Simulation summary

Al2 Lu1 Ni1 (Cmcm), r2SCAN structure, axes a < c < b by r2SCAN => Sharvin conductance per unit area through the (001) plane 0.331 ×10¹⁵ S/m², Sharvin conductance per unit area through the (100) plane 0.552 ×10¹⁵ S/m², Sharvin conductance per unit area through the (010) plane 0.374 ×10¹⁵ S/m², Sharvin conductance per unit area through the (110) plane 0.546 ×10¹⁵ S/m², Sharvin conductance per unit area through the (101) plane 0.505 ×10¹⁵ S/m², Sharvin conductance per unit area through the (011) plane 0.385 ×10¹⁵ S/m²
amorphous InGaZnO₄ cooled from the melt at 270 K/ps, O atom (bonded to 2 In and 1 Ga; 2.07 Å from the defect) at interstitial H (charge +1; as a hydroxyl; nearest metals In at 2.7 Å, Zn at 2.8 Å, In at 2.8 Å, In at 3.1 Å and In at 3.1 Å) by HSE06 on r2SCAN geometries (remark: such values missed their lab check; a learned potential made the glass; includes a lasting rearrangement of the glass) => electric quadrupole coupling constant C_Q of the O-17 nucleus 3.89 MHz
clean RuAl(110), surface Ru atom (bonded to 6 Al and 4 Ru, and to C and Si of the adsorbate; 0.2 Å above the adsorbate-free surface's top heavy atom) beside reacted SiHMe3 (split into C2H6Si (on Ru), H (on Ru) and CH3 (on Ru)), coverage 1.00 per nm² by r2SCAN ΔSCF on r2SCAN+rVV10 geometries (remark: its lab check passed, but had no case like this; its calibration, in a metal, may not carry over; other products may be lower) => Ru 3d5/2 core-level binding energy (CLBE, Fermi-level reference, aligned to one measured peak) 279.09 eV
anatase TiO₂ (I4₁/amd), fluorine dopant on an oxygen site (F(O)), charge +1, atom: Ti with 5 O at 1.87 to 1.94 Å and 1 F at 2.20 Å, 2.2 Å from the defect by r2SCAN ΔSCF (remark: such values missed their lab check, which had only other elements) => Ti 2p core-level binding energy shift from the defect-free crystal 0.18 eV, initial-state contribution to the Ti 2p core-level shift relative to the perfect crystal 0.16 eV, screening contribution to the Ti 2p binding-energy shift with respect to the pristine crystal 0.02 eV